Computed values

formula  symmetry  method  result
HgSbAs  P3m1  r2SCAN+rVV10  field gradient Vzz (Sb) -4.61 ×10²¹ V/m²; field gradient's asymmetry (Sb) 0.00; quadrupole coupling size (Sb) 60.5 MHz; highest NQR line (Sb) 18.2 MHz; field gradient Vzz (As) -0.63 ×10²¹ V/m²; field gradient's asymmetry (As) 0.00
C₁₀H₄CuN₅O₂  P1̄  r2SCAN+rVV10  energy of formation -0.02 eV per atom